{"formula": "SrCaZn2O4", "sg": "Pmn21", "xc": "r²SCAN", "formation energy [eV atom⁻¹]": -2.37}
{"formula": "LaScH2I4", "sg": "C2/m", "xc": "PET-MAD-S 1.6+D3(BJ) (machine-learned potential)", "formation energy [eV atom⁻¹]": -1.50}
{"formula": "LaRh2P2", "sg": "P4/nmm", "xc": "HSE06", "remark": "doubtful: it includes the strain energy of another functional's geometry", "formation energy [eV atom⁻¹]": -1.36}
{"formula": "AuSn5P4", "sg": "I4/mmm", "xc": "r²SCAN", "formation energy [eV atom⁻¹]": -0.01}
{"formula": "trigonal PdCo5", "sg": "P-3m1, no. 164", "xc": "r²SCAN", "formation energy [eV atom⁻¹]": 0.04}
{"formula": "hexagonal CoFeSi", "sg": "P-62m, no. 189", "xc": "r²SCAN", "formation energy [eV atom⁻¹]": -0.29}
{"formula": "6H-PbI2", "sg": "P3m1, no. 156", "xc": "rev-vdW-DF2", "formation energy [eV atom⁻¹]": -0.94, "experiment": "PbI2 (P-3m1): formation enthalpy -175 kJ/mol (298 K)"}
{"formula": "monoclinic Al2In2BP5", "sg": "Cm, no. 8", "xc": "PET-OMat-S+D3(BJ) (machine-learned potential)", "formation energy [eV atom⁻¹]": -0.25}
{"formula": "hexagonal Rh6HfSiP3", "sg": "P-6, no. 174", "xc": "LAK", "remark": "doubtful: it includes the strain energy of another functional's geometry", "formation energy [eV atom⁻¹]": -0.85}
{"formula": "tetragonal AuCsO", "sg": "I4/mmm, no. 139", "xc": "GGA-PBEsol", "formation energy [eV atom⁻¹]": -0.85}
{"formula": "Cd4HgSe5", "sg": "I-4m2", "xc": "mBEEF", "remark": "doubtful: it includes the strain energy of another functional's geometry", "formation energy [eV atom⁻¹]": -0.59}
{"formula": "monoclinic AlLaSiO5", "sg": "C2/c, no. 15", "xc": "PBEsol+D3", "formation energy [eV atom⁻¹]": -3.25}
{"formula": "β-FeSi2", "xc": "HSE06", "formation energy [eV atom⁻¹]": -0.08, "experiment": "formation enthalpy -19.4 kcal/mol (β-lebeauite, 298 K)"}
{"formula": "monoclinic Zn2Ag3F8", "sg": "C2/m, no. 12", "xc": "GGA-PBEsol", "formation energy [eV atom⁻¹]": -1.51}
{"formula": "tetragonal WTi2", "sg": "I4/mmm, no. 139", "xc": "r²SCAN", "formation energy [eV atom⁻¹]": 0.06}
{"formula": "Ni4Au3In3", "sg": "P2/m", "xc": "GGA-PBEsol", "formation energy [eV atom⁻¹]": -0.08}
{"formula": "orthorhombic ordered Sn0.5Si0.5O2", "sg": "Cmmm, no. 65", "xc": "GGA-PBEsol", "formation energy [eV atom⁻¹]": -2.12}
{"formula": "BaHfAs2O8", "sg": "C2/m", "xc": "GGA-PBEsol", "formation energy [eV atom⁻¹]": -2.29}
{"formula": "orthorhombic PtNiV3", "sg": "Cmcm, no. 63", "xc": "PET-OMat-S (machine-learned potential)", "formation energy [eV atom⁻¹]": -0.32}
{"formula": "trigonal GaInMn2La6S14", "sg": "P3, no. 143", "xc": "MACE-MPA-0 (machine-learned potential)", "remark": "not the ground state", "formation energy [eV atom⁻¹]": -1.63}
{"formula": "orthorhombic Al2Ga2PtIr3Zr4", "sg": "Imm2, no. 44", "xc": "GGA-PBEsol", "formation energy [eV atom⁻¹]": -0.84}
{"formula": "monoclinic IrNa2O4", "sg": "C2/m, no. 12", "xc": "GGA-PBEsol", "formation energy [eV atom⁻¹]": -1.17}
{"formula": "cubic Ir2Si", "sg": "Fm-3m, no. 225", "xc": "mBEEF", "remark": "doubtful: it includes the strain energy of another functional's geometry", "formation energy [eV atom⁻¹]": -0.44}
{"formula": "cubic BiFr3", "sg": "Fm-3m, no. 225", "xc": "r2SCAN+SOC", "remark": "doubtful: it includes the strain energy of another functional's geometry", "formation energy [eV atom⁻¹]": -0.43}